First-principles data

Compound	Symmetry	Case	Method	Remark	Result
amorphous indium-zinc oxide (2:1 In:Zn)	-	O atom (bonded to 2 In and 2 Zn; 3.45 Å from the defect) at an O vacancy holding one H (charge +1; as H on metal; the missing O was bonded to 2 In and 1 Zn; nearest metals Zn at 1.8 Å, In at 2.1 Å, In at 2.6 Å, In at 3.7 Å and Zn at 3.8 Å)	LAK on r2SCAN geometries	such values missed their lab check; a learned potential made the glass; includes a lasting rearrangement of the glass; the sign means little, as η is near 1	quadrupole coupling C_Q of ¹⁷O -2.43 MHz
initially adsorbate-free Cu(111) slab with N added at an areal density of 18.2 nm⁻²	-	recoil ejection of N from the surface, kick along the outward normal to the N atom, which has 4 N-Cu bonds to the surface and is outermost, 0.66 nm² cell at 0 K, one trajectory after a recoil of 6.513 eV	r2SCAN molecular dynamics	-	magnetic moment within the N's atomic spheres (at 5.82 fs) 0.00 μB; magnetic moment within the N's atomic spheres (at 12.54 fs) 0.54 μB; magnetic moment within the N's atomic spheres (at 19.73 fs) 1.01 μB; magnetic moment within the N's atomic spheres (at 31.34 fs) 1.66 μB; magnetic moment within the N's atomic spheres (at 45.14 fs) 1.81 μB; magnetic moment within the N's atomic spheres (at 60.3 fs) 1.88 μB
amorphous In-Ga-Zn-O (In:Ga:Zn = 1:1:2)	-	In atom (bonded to 5 O; to 6 O without the defect; 2.41 Å from the defect) at an O vacancy (charge +2; the missing O was bonded to 4 In; nearest metals In at 2.3 Å, In at 2.4 Å, In at 2.4 Å, Zn at 2.8 Å and In at 3.3 Å)	r2SCAN	such values missed their lab check, which had only other elements; a learned potential made the glass; includes a lasting rearrangement of the glass	quadrupole coupling C_Q of ¹¹⁵In -212 MHz; field-gradient asymmetry η 0.65
the gas-phase dissociative ionization e⁻ + As(NH2)(NHtBu)2 → As(NHtBu)2⁺ + NH2 + 2 e⁻	-	-	ωB97M-V//ωB97X-D3(BJ)	not checked against measurements	thermochemical threshold energy at 0 K 8.52 eV
o-HfO<sub>2</sub>	Pca2<sub>1</sub>, orthorhombic	In at the Hf position (In<sub>Hf</sub>), charge -2, spin 1/2, about C1 symmetry, nucleus: In with 5 O at 2.15 to 2.41 Å, part of the defect and with the most spin	PBEsol on HSE06 geometries	this charge is never the stable one; the electron may be partly the host's own	quadrupole coupling eQVzz/h of ¹¹⁵In -116 MHz; net spin on the atom (in its Voronoi cell) 0.365 electrons
4H-SiC	P63mc	Cl on C's site next to vanadium (V, which isn't a vacancy) on Si's site, 4H polytype, charge -1, spin 3/2, on the hexagonal site of C and the hexagonal site of Si, about Cs symmetry, nucleus: Cl with 2 Si at 2.19 to 2.20 Å and 1 V at 2.34 Å, part of the defect, 2.34 Å from the atom with the most spin	r2SCAN on HSE06 geometries	the sign means little, as η is near 1	quadrupole coupling eQVzz/h of ³⁵Cl 19.8 MHz
Bi segregated to the coincidence interface between Cu(001) and TiN(001)	-	substituting on the most open Cu site, one solute atom per 0.83 nm², matched at 13:9 surface cells, rotated by 33.7°, TiN strained by 1.5% and 1.5%	r2SCAN	not checked against measurements; an idealized interface, with no sites tried inside the TiN	segregation energy from a substitutional site in bulk Cu (negative if bound) -1.29 eV
monoclinic ZrO<sub>2</sub>	-	complex of Cl at the O position and Sc at the Zr position (Cl<sub>O</sub>–Sc<sub>Zr</sub>), charge 0, on the O site with 3 Zr at 2.05 to 2.16 Å	r2SCAN	such values missed their lab check	initial-state O 1s binding-energy shift from the perfect crystal (one atom 2.2 Å from the defect's centre) -0.27 eV; initial-state O 1s binding-energy shift from the perfect crystal (mean over 2 atoms 2.3 Å from the defect's centre, the lower in value of 2 sorts there) -0.27 eV; initial-state O 1s binding-energy shift from the perfect crystal (one atom 2.3 Å from the defect's centre, the higher in value of 2 sorts there) -0.14 eV; initial-state O 1s binding-energy shift from the perfect crystal (one atom 2.9 Å from the defect's centre) -0.12 eV; initial-state O 1s binding-energy shift from the perfect crystal (one atom 3.2 Å from the defect's centre) 0.10 eV; initial-state O 1s binding-energy shift from the perfect crystal (one atom 3.4 Å from the defect's centre) 0.07 eV
OsAl	Pm-3m, cubic	Be impurity, rich limits set by the pure elements or spontaneous vacancies, ignoring other compounds	optB86b-vdW on r2SCAN geometries	the same calculation in r2SCAN missed its lab check; this route is in doubt	equilibrium activation energy of diffusion by Os vacancies, from its most stable site (Os-rich) 4.23 eV; equilibrium activation energy of diffusion by Al vacancies, from its most stable site (Os-rich) 5.59 eV; equilibrium activation energy of diffusion by Os vacancies, from its most stable site (Al-rich) 3.09 eV; equilibrium activation energy of diffusion by Al vacancies, from its most stable site (Al-rich) 7.40 eV
protonolysis reaction Ti(CH<sub>3</sub>O)<sub>2</sub>Br<sub>2</sub>(g) + CH<sub>3</sub>OH(g) → Ti(CH<sub>3</sub>O)<sub>3</sub>Br(g) + HBr(g)	-	-	ωB97X-D3(BJ)	-	activation entropy at 298 K and 1 bar (from separated reactants, singlet path) -171.7 J/(mol K); zero-point contribution to the activation enthalpy (from separated reactants, singlet path) -9.1 kJ/mol
reaction AlH(CH<sub>3</sub>)<sub>2</sub>I(a) + Cu(a) → Al(CH<sub>3</sub>)<sub>2</sub>I(a) + CuH(a) on Al/Cu-terminated (101) θ-CuAl<sub>2</sub>	-	-	rev-vdW-DF2	further bonds break past the saddle	Al-H distance in the transition state (breaking bond) 2.55 Å; H-Cu distance in the transition state (forming bond) 2.00 Å; magnitude of the transition state's imaginary frequency (rigid slab) 612 cm-1; net Bader charge on the adsorbate in the transition state -1.38 e; zero-point correction to the forward barrier -0.06 eV
Zn<sub>2</sub>SnO<sub>4</sub> (P<sub>4122</sub>) with Ce replacing 6.25% of the Zn atoms, i.e. 1.5×10²¹ Ce atoms per cm³	-	periodic array of neutral dopants, site beside 4 O, at the undoped r2SCAN lattice, site symmetry 2, no spin-orbit coupling	LAK on r2SCAN geometries	not checked against measurements	band velocity relative to the undoped band's (corrected for the array's band folding, at the Fermi surface) 0.97; spectral weight kept by the unfolded band (at the Fermi surface) 88 %; share of the band on Ce (at the Fermi surface) 4.4 %; share of the band on the replaced atom before doping (at the Fermi surface) 2.0 %
the reaction CH3CH(CH3)OH* → CH3CH(CH3)O* + H* on Rh(111) precovered with 3.0 CH2CHCH2 per nm²	-	1.01 nm² cell	rev-vdW-DF2	this method missed its lab check on clean surfaces' barriers; any barrier to entering the layer is left out	energy of the transition state relative to the gas-phase reactant 0.03 eV
the reaction AlH3* → AlH2* + H* on Pt(111)	-	-	r2SCAN+rVV10//rev-vdW-DF2	this method puts whole depositions too far uphill; a bond is so stretched that an adsorbate may be little more than its pieces	reaction energy (each species adsorbed separately) -0.30 eV
Si(100)-(2×1), with one OH and one H on each dimer, and every OH on the same side of the row	-	Si atom (bonded to 2 H, and to O of the surface) of intact adsorbed SiH2, coverage 0.85 per nm²	r2SCAN+rVV10	the surface is metastable, as it has a lower form; at best metastable, as a reacted form is lower	bond length Si-H 1.51 Å; bond length Si-O (to the surface) 1.89 Å; height above the adsorbate-free surface's top heavy atom 1.3 Å
CHCCHCC* → CHCC* + CHC* on the Al/Ir-terminated IrAl(110) surface with 15.6 preadsorbed Al atoms/nm²	-	1.02 nm² cell	harmonic transition-state theory on optB88-vdW//rev-vdW-DF2	the same calculation in rev-vdW-DF2 missed its lab check on clean surfaces' barriers; the surface itself rearranges; the barrier may be too high, as the path starts above the reactants' lowest state; the products may have a lower form, or attract	log10 of the backward rate constant in s⁻¹ (300 °C, per site at unit coverages) 7.0
HfSSe monolayer (Se-Hf-S from the bottom) on SnS<sub>2</sub>, the upper layer displaced by 1/6 of the long diagonal of the cell relative to AbC CaB stacking	-	sites lettered from the bottom, anions in capitals, strained to a common lattice, AbC AbC is at 1/3	r2SCAN+rVV10	not checked against measurements	energy relative to AbC AbC stacking 49.72 meV per unit cell; interlayer spacing between the facing atomic planes 3.476 Å; electrostatic potential step (vacuum above minus below) -3.8 mV
O_i near the a-Al<sub>2</sub>O<sub>3</sub>/a-InGaZnO<sub>4</sub> interface	-	4.4 Å into the amorphous InGaZnO4 from interface 1, bonded to 2 O at charge +2, bonded to 2 Ga + 1 Zn at charge -2	r2SCAN	one site in one model; the defect moves or rebonds away from this site; not converged with the cell's size; its depth differs with its charge; the same calculation in HSE06 missed its lab check	effective correlation energy U (charge 0) 0.86 eV
vacancy-compensated Ce-doped rocksalt Zn<sub>0.67</sub>Mg<sub>0.33</sub>O (Ce on 2.08% and vacancies on 2.08% of all cation sites)	-	stress-free, one quasi-random Zn30Mg16CeO48 cell	r2SCAN	not checked against measurements	lattice constant a 4.266 Å
silanol-terminated SiO<sub>2</sub> (α-cristobalite, (101) face) with 4.9 single ≡Si–OH sites per nm²	-	Ge atom (in GeH3O3; bonded to 2 H and O, and to O of the surface) of the adsorbed product of the step O-GeH3* + O3 → O-GeH2(OOOH)* (earlier: Ge2H6 binds at O-H and loses GeH3 as GeH4; GeH3 = germyl), coverage 0.61 per nm²	r2SCAN ΔSCF on r2SCAN+rVV10 geometries	not checked against measurements; a 3p hole stands in for the 3d one; the product may have lower forms	core-level Ge 3d5/2 binding-energy shift (relative to Ge bonded to 3 H and Ge in gaseous Ge2H6) 1.28 eV; initial-state part of the Ge 3d5/2 shift (relative to Ge bonded to 3 H and Ge in gaseous Ge2H6) 1.63 eV; final-state (screening) part of the Ge 3d5/2 shift (relative to Ge bonded to 3 H and Ge in gaseous Ge2H6) -0.35 eV
AlN(0001), with OH on three in four of the top Al atoms and H2O on the rest	-	Si atom (bonded to 2 H and 2 Cl, and to O of the surface) of intact adsorbed SiH2Cl2, coverage 1.00 per nm²	r2SCAN on r2SCAN+rVV10 geometries	the slab has an unscreened polarization field; the surface is metastable, as it has a lower form; at best metastable, as a reacted form is lower; a bond of the surface opens	Bader charge of Si (ground state) 2.85 e; Bader charge of Si (with the core hole, counting its charge) 2.26 e; adsorbate's gain of Bader electrons with the core hole (which overstates the charge transfer) 0.27
the first intermediate in the aqueous oxidation of the Si-H bond of SiF3-H by peracetic acid with HF	-	3 further explicit waters, etchant at 1 mol/L, its parts already together, multistep oxidation; at this point: adduct	B3LYP-D4/C-PCM	-	Si-H distance (bond to the leaving group) 1.469 Å; Si-O distance (new bond) 1.744 Å; angle between the new bond and the bond to the leaving group 124 degrees
substitutional Mn on a Si site at the C54 TiSi<sub>2</sub>(001)/Ti-terminated TiN(111) coincidence interface	-	one solute atom per 1.38 nm², matched at 7:19 surface cells, rotated by 4.2°, TiN strained by -3.1% and -3.6%, with a the shortest axis and c the longest	PBEsol	not checked against measurements; an idealized interface, with no sites tried inside the TiN; may depend strongly on the coverage; the host has moments that may be an artifact; the interface was relaxed in a higher electronic state; the solute relaxes over 1 Å off that site	segregation energy from a substitutional site in bulk TiSi2 (negative if bound) (most stable site) -1.74 eV
aqueous conversion of [Ta(C6H4O2)2(OH)2]⁻ (distorted octahedral, singlet, ligand bound by 4 phenolic O) to [Ta(C6H4O2)(C6H5O2)(OH)3]⁻ (octahedral, singlet, ligand bound by 3 phenolic O, protonated at phenolic O)	-	balanced by liquid water; ligand, in any protonation state: catecholate	ωB97M-V/SMD//B3LYP-D4 with no outer waters	not checked against measurements	standard Gibbs energy change at 25 °C 25.7 kJ/mol